At the MACE-MPA-0 (machine-learned potential) level, monoclinic I₂O₂Sr₂Zn (space group C2/m) shows a bulk modulus of 40 GPa.
At the DFT (PBEsol) level, cubic GeSbTi₆ (space group Pm3̄) shows a bulk modulus of 131 GPa.
At the PET-MAD-S 1.6 (machine-learned potential) level, K4Au4SnSi (space group C2) shows a bulk modulus of 29 GPa.
At the DFT (r2SCAN) level, trigonal C₄CrSiTi₂ (space group P3m1) shows a bulk modulus of 184 GPa.
According to MACE-MPA-0 (machine-learned potential), tetragonal CoNaP₂V (space group I4̄m2) has a bulk modulus of 58 GPa.
According to MACE-MPA-0 (machine-learned potential), tetragonal Al₂CoIr₂MnTi₂ (space group P4̄m2) has a bulk modulus of 187 GPa.
At the PET-OMAD-S+D3(BJ) (machine-learned potential) level, trigonal BiSb₅Te₉ (space group P3m1) shows a bulk modulus of 47 GPa.
According to PET-MAD-S 1.6 (machine-learned potential), Fr3RbCu4 (space group Pmmm) has a bulk modulus of 12 GPa.
At the DFT (LDA) level, trigonal CsK₅P₂ (space group P3m1) shows a bulk modulus of 20 GPa.
At the DFT (PBEsol) level, monoclinic NiSi₃Zr (space group P2/m) shows a bulk modulus of 159 GPa.
According to hybrid DFT (HSE06), hexagonal AgPbY (space group P6₃/mmc) has a bulk modulus of 67 GPa.
According to MACE-MPA-0 (machine-learned potential), monoclinic CdPb₃Sn₂Te₆ (space group C2/m) has a bulk modulus of 38 GPa.
According to DFT (PBEsol), cubic OPb (space group Fm3̄m) (at the lattice parameters of BaO) has a bulk modulus of 37 GPa. Measurements on unstrained OPb (massicot, Pbcm) find a bulk modulus of 22.7 GPa (single crystal, isothermal, single-crystal XRD compression).
At the PET-OMat-S (machine-learned potential) level, monoclinic Fe₄MnPt₃ (space group C2/m) shows a bulk modulus of 107 GPa.
According to MACE-MPA-0 (machine-learned potential), orthorhombic Al₄Cu₂Ni (space group Cmmm) has a bulk modulus of 128 GPa.
According to SevenNet-l3i5 (machine-learned potential), tetragonal AlO₂SY (space group P4mm) has a bulk modulus of 114 GPa.